Simulation summary

| formula | space group | system | method | remark | surface energy [J/m2] |
|---|---|---|---|---|---|
| BiHg$_{8}$ | #139 | (100) surface plane | r2SCAN | - | 0.11 |
| Ba$_{3}$CaO$_{4}$ | #38 | (031) surface plane | r2SCAN | - | 0.54 |
| BaSnCl2F2 | P4mm | (110) surface | r2SCAN | - | 0.21 |
| O$_{6}$SrTeZr | #149 | (10$\bar{1}$1) surface plane | r2SCAN | may be polar | 0.98 |
| Au$_{4}$HfPd$_{4}$ | #139 | (301) surface plane | RPBE | - | 1.00 |
| Cu2ZnSnSeS3 | P1 | (10-1) surface | r2SCAN | - | 0.48 |
| B19 IrW | - | (100) surface plane | r2SCAN | - | 2.84 |
| Rh3Si7 | Im-3m | (211) surface | r2SCAN | - | 1.11 |
| Au$_{2}$BaBi$_{2}$Sr | #164 | (10$\bar{1}$2) surface plane | r2SCAN+rVV10 | - | 0.65 |
| Ba$_{3}$Bi$_{4}$Pt$_{4}$ | #71 | (017) surface plane | r2SCAN | - | 0.47 |
| FeZn | #123 | (100) surface plane | r2SCAN | - | 1.97 |
| AsNbTi | #62 | (210) surface plane | r2SCAN | - | 1.72 |